DFT results

organosilicate glass (SiCOH) with 25% of its bridges as Si-CH2-Si (Si32C16O48H32 model), reaction Si-O + H2S → Si-SH + H-O of one molecule with one Si-O bond, attack on Si bonded to 3 O and 1 C, cleaving one 1.64 Å bond to O that bridges 2 Si at 135°, site chosen for low TS energy
functional: transition-state theory on r²SCAN+rVV10
remark: not checked against measurements; the glass is a bond-switching model; rough, as the saddle's unstable mode wasn't resolved; no tunnelling or back reaction
log₁₀ A (pre-exponential factor A in s⁻¹, with zero-point correction, 900 °C): 11.2

HfAl2O5 in the amorphous state, reaction Al-O + H2 → Al-H + H-O of one molecule with one Al-O bond, one site selected for a low-lying product, d(Al–O) = 1.73 Å, ∠Al–O–Al = 116° and 125° involving this bond, attacked Al with 4 O neighbors, leaving O with 3 Al
functional: transition-state theory on r²SCAN+rVV10
remark: not checked against measurements; a learned potential made the glass; the attacked bond doesn't fully break; no tunnelling or back reaction
log₁₀ A (pre-exponential factor A in s⁻¹, with zero-point correction, 25 °C): 13.3
log₁₀ A (pre-exponential factor A in s⁻¹, with zero-point correction, 400 °C): 12.9
log₁₀ A (pre-exponential factor A in s⁻¹, with zero-point correction, 900 °C): 12.6

hydrogenated amorphous SiC with 42 atomic percent hydrogen (simulated as Si40C44H60), reaction Si-H + H2S → Si-SH + H2 of one molecule with one Si-H bond, attacked Si[1H, 1C, 2Si] on a typical 1.48 Å bond, leaving H[1Si]
functional: transition-state theory on r²SCAN+rVV10
remark: not checked against measurements; the glass is a bond-switching model; no tunnelling or back reaction
log₁₀ A (pre-exponential factor A in s⁻¹, with zero-point correction, 900 °C): 13.3

amorphous GeSe, reaction Ge-Ge + H2S → Ge-SH + H-Ge of one molecule with one Ge-Ge bond, at one 2.59 Å bond picked for a low transition state, with the attacked Ge bonded to 3 Se and 1 Ge, and the leaving Ge to 2 Se and 2 Ge at angles of 95°, 100° and 168° to the bond
functional: transition-state theory on r²SCAN+rVV10
remark: not checked against measurements; a learned potential made the glass; other bonds change too; a higher saddle may lie on the way; no tunnelling or back reaction
log₁₀ A (pre-exponential factor A in s⁻¹, with zero-point correction, 25 °C): 13.8
log10 of the rate constant in s⁻¹ from the pre-reaction complex at 400 °C: 5.1
log10 of the reaction rate per bond in s⁻¹ at 400 °C, in equilibrium with the gas at 1 bar: -3.8
log₁₀ A (pre-exponential factor A in s⁻¹, with zero-point correction, 400 °C): 12.9
log10 of the rate constant in s⁻¹ from the pre-reaction complex at 900 °C: 8.2
log10 of the reaction rate per bond in s⁻¹ at 900 °C, in equilibrium with the gas at 1 bar: 0.0